Compound  Symmetry  System  Method  Remark  Result
As4 Cd1 Ge2 Mg1(114) surface  I-4, no. 82  -  r2SCAN+rVV10  -  γ_surf 0.86 J/m^2
ScHf₅N₄ (scandium hafnium nitride)  C2/m, no. 12  -  r2SCAN+rVV10  -  shear elastic modulus 121 GPa; E-modulus 303 GPa
ZnMnCl₄ (zinc manganese chloride)  Cmcm, no. 63  -  r2SCAN+U+rVV10  -  volume per atom 22.6 Å^3/atom
Mg8 P1 Sb15 Sn8  C2, no. 5  -  HSEsol  -  volume per atom 33.0 Å^3/atom
Zr₄TiN₅ (zirconium titanium nitride)  C2/m, no. 12  neutral N-site vacancy (VN)  r²SCAN  -  ΔM_tot per vacancy 0.00 Bohr magnetons
Hf₂ZrN₄ (hafnium zirconium nitride)  Pnma, no. 62  -  r²SCAN  -  bulk modulus B 196 GPa
M'-HoTaO₄  -  -  HSE06 with spin-orbit coupling where it matters, over all directions  without spin-orbit coupling  electron effective mass m* 1.81 m_e
As3 Cu12 S16 V1(11-20) surface  R3c, no. 161  -  r²SCAN  -  γ_surf 0.45 J/m^2